Computed values

iridium (#63)
functional: MS2
DOS within ~0.4 eV of E_F: 1.168 states/eV per atom